conversion of surface-bound cyclo[C(CHCH)CHCHCHCH] to cyclo[C(CHC)CHCHCHCH] by O adatoms, with OH* as co-product, on Ru(10-11) by r²SCAN+rVV10//rev-vdW-DF2 (remark: the same calculation in rev-vdW-DF2 missed its lab check) -> activation barrier from the separately adsorbed reactants 1.43 eV
HF2⁻-mediated cleavage of the Ge-O bond of GeH3-OH in water, 3 additional explicit H₂O, etchant at 1 mol L⁻¹, associative reaction path by ωB97M-V/C-PCM//B3LYP-D4 (remark: this method missed its lab check; the change with temperature is unreliable; rough, as its top isn't a saddle) -> log10 of the Eyring rate per bond in s⁻¹ (80 °C, 1 mol/L of etchant) 2.2
reaction TaCp(CO)* → Ta(CO)* + (Cp)* on Si-terminated TaSi2(10-12) by optB88-vdW//rev-vdW-DF2 (remark: this method puts whole depositions too far uphill; the surface itself rearranges) -> reaction energy (each species adsorbed separately) 1.54 eV
cubic gallium arsenide (GaAs) (space group F-43m, cubic), constant hydrostatic P = −2 GPa, (111)[11-2] shear, other σij relaxed, stress and strain referenced to the state under P alone by r2SCAN (remark: on a k-mesh that may miss the band edges) -> calculated band gap (at 17.5% shear strain) 0.34 eV, calculated band gap (at 21% shear strain) 0.14 eV, calculated band gap (at 24.5% shear strain) 0.00 eV, calculated band gap (at 28% shear strain) 0.00 eV, calculated band gap (at 31.5% shear strain) 0.00 eV, calculated band gap (at 35% shear strain) 0.00 eV
gaseous Sn(vinyl)⁻, triplet, anion of: vinyltin by ωB97X-D3(BJ) -> Hirshfeld charge on the Sn atom -0.56 e, Hirshfeld charge on the vinyl ligand -0.44 e, Hirshfeld spin population on the Sn atom 1.78, Hirshfeld spin population on the vinyl ligand 0.22
gas-phase reaction Rh(CH2CHCHCH2)Cp → RhCp + CH2CHCHCH2 by a collision-limit estimate on CCSD(T)//PBE0-D3(BJ) with Lindemann falloff (remark: not checked against measurements; the products need a change of spin) -> log10 of an upper bound on the rate constant in s⁻¹ (300 °C, in 100 Pa of N2) -11.7
SiH2(CH3)2 adsorbed on Co(0001) by rev-vdW-DF2 (remark: some starts fell apart, so it may be short-lived) -> zero-point energy change on adsorption 0 eV, net Bader charge on the adsorbate -0.04 e, work function change on adsorption (one adsorbate per 0.85 nm²) -0.04 eV, highest harmonic wavenumber of the adsorbate 3014 cm-1
bare TiN(100), reaction Ru(tmm)(CO)3 → Ru(tmm)(CO)2* + CO* (Ru(tmm)(CO)3 = tricarbonyl(trimethylenemethane)ruthenium) at a full inhibitor layer of methanethiol (bound by MeSH → CH3S* + ½ H2; 6.2 per nm²), 1.78 nm² cell, gas at 10 Pa by transition-state theory on rev-vdW-DF2//r²SCAN+rVV10 (remark: not checked against measurements; from a constrained structure, not a true saddle; with estimated vibrations) -> log10 of the rate constant of the reaction from the adsorbed state in s⁻¹ (250 °C) -4.3
gaseous TaCl by r²SCAN-D4//PBE0-D3(BJ) (remark: spin-orbit coupling is treated only roughly; a ground state's spin is unsure) -> energy of the quintet relative to the triplet -3.4 kJ/mol, energy of the broken-symmetry singlet relative to the triplet 18.7 kJ/mol
CH3F adsorbed on monolayer MoS2 (freestanding), 0.72 intact molecules per nm² by r²SCAN+rVV10 -> shortest nonbonded distance from adsorbate F to surface S 3.25 Å, largest change in C-F bond length on adsorption 0.005 Å, largest change in C-H bond length on adsorption 0.001 Å
non-crystalline SiO2 with 4.1 surface OH groups per square nanometer, reaction O-H* + RuCp2 → O-Ru(C5H5)* + CpH (RuCp2 = bis(cyclopentadienyl)ruthenium) at a full inhibitor layer of (dimethylamino)trimethylsilane (bound by SiMe3(NMe2) + H* → SiC3H9* + C2H7N; 2.8 per nm²), less one molecule per cell,, surface cell area 1.45 nm², p = 10 Pa by transition-state theory on rev-vdW-DF2//r²SCAN+rVV10 (remark: not checked against measurements; one patch of a glass that a learned potential made; the slab has a lower form; with estimated vibrations) -> log10 of the net rate per site in s⁻¹, ignoring competing reactions (150 °C) -20.7, log10 of the net rate per site in s⁻¹, ignoring competing reactions (250 °C) -16.9, log10 of the net rate per site in s⁻¹, ignoring competing reactions (350 °C) -14.3
gas-phase reaction C6H6 → cyclo[CCHCHCHCHCH] + H by a collision-limit estimate on r²SCAN-D4//PBE0-D3(BJ) with Lindemann falloff (remark: not checked against measurements) -> log10 of an upper bound on the rate constant in s⁻¹ (300 °C, in 100 Pa of N2) -23.1
cubic indium phosphide (InP) (space group F-43m, cubic), B substituting for In at the (110) antiphase boundary, translated along the interface relative to the ideal geometry, total charge 0 by PBEsol on r²SCAN geometries (remark: not checked against measurements; the reference site may not be converged) -> segregation energy (on the site nearest the fault plane, negative if bound) -0.200 eV
bare (110) surface of rutile SnO2, etch step CH3Cl(g) → CH3 (on 1 O) + Cl (on 1 Sn) (CH3Cl breaking its C-Cl bond), 1.29 nm² slab model by r²SCAN+rVV10 (remark: sensitive to the slab's thickness) -> Cl-C distance at the transition state (a bond that the reaction breaks) 2.28 Å, lower bound on the transition state's imaginary frequency 524 cm-1
adsorbed cyclo[C(CHCH3)CHCHCHCH] on the Al-terminated RuAl(100) surface by optB88-vdW//rev-vdW-DF2 (remark: the same calculation in rev-vdW-DF2 missed its lab check on binding energies) -> harmonic free energy of adsorption at 10 Pa (200 °C) -1.27 eV, harmonic free energy of adsorption at 10 Pa (300 °C) -0.98 eV, harmonic free energy of adsorption at 10 Pa (400 °C) -0.69 eV
gaseous InMe2(acac), name: (acetylacetonato)dimethylindium by binary-encounter-Bethe (BEB) theory on Hartree-Fock orbitals with an ωB97M-V threshold (remark: not checked against measurements) -> total electron-impact ionization cross section at 10 eV 0.292 Å², total electron-impact ionization cross section at 12 eV 1.02 Å², total electron-impact ionization cross section at 15 eV 2.65 Å², total electron-impact ionization cross section at 20 eV 7.33 Å², total electron-impact ionization cross section at 30 eV 14.6 Å², total electron-impact ionization cross section at 50 eV 21.4 Å²
pre-reaction adduct for gas-phase formation of SiF(CH3)3 and Si(OCH3)(OSiH3)3 from Si(CH3)3(OCH3) and SiF(OSiH3)3, singlet; second reactant: a molecular model of a fluoride; surface modeled: silica by PBE0-D3(BJ)//ωB97X-D3(BJ) (remark: not checked against measurements) -> enthalpy at 298 K relative to the separated reactants -27.8 kJ/mol
P21/c Hf0.5Zr0.5O2 with 6.25% of the cations replaced by Ba, charge-balanced by O vacancies at 3.12% site concentration, in-plane lattice fixed to the polar phase's (001) plane at -2% biaxial strain, most stable orientation of this phase, one Hf15Zr15Ba2O62 special quasirandom structure by LDA (remark: not checked against measurements) -> shortest edge of the pseudocubic cell 4.892 Å, middle edge of the pseudocubic cell 5.136 Å, longest edge of the pseudocubic cell 5.317 Å
beta-silicon nitride (space group P63/m, hexagonal), O interstitial neighboring a Si monovacancy (O(i)–V(Si)), charge +3, spin 1/2, about C1 symmetry, nucleus: Si with 4 N at 1.72 to 1.83 Å, 2.74 Å from the atom with the most spin by HSE06 (remark: the isotropic part lacks core polarization) -> isotropic ²⁹Si hyperfine coupling a -19.5 MHz, axial ²⁹Si hyperfine coupling b (A∥ = a + 2b) -2.78 MHz
Si(100)-(2×1), with one Cl on each dimer atom, reaction Cl* + SiH3Cl → H* + SiH2Cl2, 1.18 nm² cell by rev-vdW-DF2//r²SCAN+rVV10 (remark: r2SCAN+rVV10 missed its lab check on barriers) -> activation barrier (from the adsorbed state) 1.41 eV, transition-state energy (relative to the separated reactants) 1.22 eV
Al_In-H complex near the a-Al2O3/a-In3GaZn2O8 interface, a-In3GaZn2O8 side of interface 1, d = 6.6 Å by r2SCAN (remark: one site in one model; this method missed its lab check) -> O-H bond length (charge state +1) 1.007 Å, harmonic O-H stretch wavenumber (charge state +1) 2892 cm-1, anharmonic O-H stretch wavenumber (charge state +1) 2386 cm-1, harmonic O-D stretch wavenumber (charge state +1) 2105 cm-1, anharmonic O-D stretch wavenumber (charge state +1) 1852 cm-1
In-Ga-Zn oxide (amorphous, 1:4:1 metal atomic ratio), Ga atom (neighbours O at 1.84, 1.85, 1.89 and 1.95 Å; nearest metal Zn at 3.09 Å; 2.03 Å from the defect) at an O vacancy (charge +1; the missing O was bonded to 3 Ga; nearest metals Ga at 1.8 Å, Ga at 2.0 Å, Ga at 2.2 Å, Ga at 3.1 Å and Zn at 3.1 Å) by LAK on r²SCAN geometries (remark: a learned potential made the glass; it may ionize in a larger cell; this form is never the stable one in HSE06) -> net s spin on the atom (in its PAW sphere) 0.006 electrons, net p spin on the atom (in its PAW sphere) 0.002 electrons, net d spin on the atom (in its PAW sphere) 0.002 electrons
gaseous Rh(SiH3)(CO)3, name: tricarbonyl(silyl)rhodium by ωB97M-V without VV10//ωB97X-D3(BJ) (remark: not checked against measurements) -> mean static electronic polarizability 16.6 Å³
InGaZnO4 quenched into the amorphous state at 3 K ps⁻¹, O atom (neighbours In at 2.19 Å (which has 5 O), In at 2.21 Å (5 O), In at 2.23 Å (5 O), In at 2.32 Å (6 O); 2.64 Å from the defect) at an O vacancy (charge +1; the missing O was bonded to 2 In and 1 Zn; nearest metals Zn at 1.9 Å, In at 2.0 Å, In at 2.0 Å, Ga at 3.3 Å and Zn at 3.6 Å) by r2SCAN (remark: not checked against measurements; a learned potential made the glass; this form is never the stable one in HSE06) -> isotropic ¹⁷O hyperfine coupling -107 MHz, principal ¹⁷O hyperfine value (smallest in size) -93.0 MHz, principal ¹⁷O hyperfine value (middle in size) -94.0 MHz, principal ¹⁷O hyperfine value (largest in size) -134 MHz